When Cd3Zn3SeTe5 in P1 is calculated with DFT (PBEsol), the computed maximum bandgap in the neighbourhood of the Fermi energy is 0.316 eV and the computed gap between the highest occupied and lowest unoccupied levels is 0.316 eV.
We ran r2SCAN meta-GGA on the HgTlCl (100) surface in P4/nmm (10.9 Å film) and found that its VBM depth below vacuum is 5.1 eV.
When the Cs5CuSb2 (11-20) surface in R-3m (12.7 Å film) is calculated with HSE03, the CBM depth below vacuum is 1.5 eV.
When the Ti4TaRu5 (110) surface in P4/mmm (4.3 Å film) is calculated with AM05, the WF is 4.0 eV.
When the SrPdZnGe2 (100) surface in I-4m2 (6.4 Å film) is calculated with DFT (PBEsol), the surface energy γ is 1.1 J/m².
When Li3CuCl4 in R3m is calculated with HISS, the computed smallest direct gap is 4.404 eV and the harmonic mean of the directional hole effective masses is 1.541 m_e.
When Zr substituting for Ta (site 1 of 2) in Ta3V2CN4 in P-6m2 (1 in 12) is calculated with BEEF-vdW (remark: doubtful: it includes the strain energy of another functional's geometry), the substitution energy is 0.2 eV.
When NbCo2Te3 in P21/m is calculated with r²SCAN+rVV10, the lattice parameter a is 7.565 angstrom, the cell length b is 3.749 angstrom and the c is 10.28 angstrom.
We ran HSE06 hybrid DFT on Ti2Cu2Al11Ga in P1 (far pair) (remark: doubtful: it includes the strain energy of another functional's geometry) and found that its E(pair) − E(isolated defects) is -0.157 eV.
When Pb substituting for As in Ag2InAsTe4 in I-4 (1 in 4) is calculated with vdW-DF2 (remark: doubtful), the computed maximum bandgap in the neighbourhood of the Fermi energy is 0.298 eV.
We ran DFT (PBEsol) on YTi2Co3 in P4/mmm and found that its K_0 is 153 GPa.
When Ga_Pd in CdI2-type palladium ditelluride (1 in 9) is calculated with DFT (PBEsol), the substitution energy is 0.7 eV.
When Hf2Ni2Ga in P4/mbm is calculated with SevenNet-0 (machine-learned potential), the second-order elastic constant C44 is 35.50 GPa, the Poisson's ratio (Hill) is 0.419, the longitudinal sound speed in the polycrystalline material is 4.093 km/s, the transverse elastic wave velocity in the polycrystal is 1.526 km/s and the elastic-constant Debye temperature T_D is 205.2 K.
We ran r²SCAN+rVV10 on the ScNiSn (10-10) surface in P-62m (18.5 Å film) and found that its computed bandgap energy is 0.0 eV.
When W_Hf (15-fold site) in Hf3AlN in Cmcm (1 in 18) is calculated with r2SCAN meta-GGA, the near-Fermi-level density of states (DOS, window half-width ≈ 0.4 eV) is 0.428 states/eV per atom.
We ran HSE06 hybrid DFT on the (010) surface of Mg2HgSe3 in Cc (19.1 Å film) and found that its computed smallest direct gap is 2.380 eV.
We ran DFT-LDA on the (100) surface of BaAu2GaGe in P4/nmm (4.6 Å film) and found that its WF is 3.3 eV.
We ran HSE06 hybrid DFT on the MgZnS2 (100) surface in Pnma (9.4 Å film) and found that its CBM depth below vacuum is 3.0 eV.
We ran SG4 on Nb6PtGa in I4/mmm and found that its computed bandgap energy is 0.0 eV.
We ran DFT (PBEsol) on a neutral Hf-on-Rh antisite in Hf3Rh3Ni2B in P-62m (27-atom cell) and found that its near-Fermi-level density of states (DOS, window half-width ≈ 0.4 eV) is 0.467 states/eV per atom.
When BiRu3O6 in R3 is calculated with rMS-RPBEl, the near-Fermi-level density of states (DOS, window half-width ≈ 0.4 eV) is 0.628 states/eV per atom.
When Ta3MoC4 in Pm-3m is calculated with r2SCAN meta-GGA, the near-Fermi-level density of states (DOS, window half-width ≈ 0.4 eV) is 0.400 states/eV per atom.
We ran rVV10 on Ru_Sc in rock salt scandium nitride (1 in 16) and found that its net magnetic moment of the simulation cell (spin only) is 1 Bohr magnetons and its highest spin magnetic moment among all atomic sites is 0.552 Bohr magnetons.
When Mg2CdAg3Cu2 in C222 is calculated with SevenNet-l3i5 (machine-learned potential), the mean atomic volume is 17 A^3/atom.
When neutral V_Mg (site 2 of 2) in magnesium sulfide in Pmmn (72-atom cell) is calculated with DFT-LDA, the net magnetic moment of the simulation cell (spin only) is 1.998 Bohr magnetons and the highest spin magnetic moment among all atomic sites is 0.267 Bohr magnetons.
When Mg2Pd9Au in P4/mmm is calculated with HISS, the near-Fermi-level density of states (DOS, window half-width ≈ 0.4 eV) is 0.589 states/eV per atom.
We ran r2SCAN meta-GGA on the HgBiAs (11-20) surface in R3m (10.0 Å film) (remark: doubtful: it includes the strain energy of another functional's geometry) and found that its surface energy γ is 0.1 J/m².
When Sc2Au2Zn3 in C2/m is calculated with HSE06 hybrid DFT, the near-Fermi-level density of states (DOS, window half-width ≈ 0.4 eV) is 0.396 states/eV per atom.
We ran PET-OMat-S (machine-learned potential) on SrMgAl4 in P6/mmm and found that its second-order elastic constant C44 is 16.20 GPa, its Poisson's ratio (Hill) is 0.298, its longitudinal sound speed in the polycrystalline material is 5.078 km/s, its transverse elastic wave velocity in the polycrystal is 2.724 km/s and its elastic-constant Debye temperature T_D is 319.6 K.
We ran HSE06 hybrid DFT on monoclinic germanium dioxide in P21/c and found that its lattice parameter a is 7.332 angstrom, its cell length b is 4.319 angstrom, its c is 5.311 angstrom, its D_calc is 6.335 g/cm3, its avg. NN distance r_NN is 1.864 angstrom and its lattice parameter β (conventional cell) is 101.9 degrees. When GeO2 (amorphous) is measured, the density is 3.647 g/cm³.
When the Ba4GaO (110) surface in Pmn21 (12.4 Å film) is calculated with optB88-vdW, the near-Fermi-level density of states (DOS, window half-width ≈ 0.2 eV) is 0.809 states/eV per atom.
When Y2Co3Al in R-3m is calculated with HSE06 hybrid DFT, the near-Fermi-level density of states (DOS, window half-width ≈ 0.4 eV) is 0.474 states/eV per atom.